formula  space group  theory  DOS within ~0.2 eV of EF [states/eV per atom]  ⟨vF⟩ [10⁵ m/s]
NbRh  P21/m  WC  0.763  4.422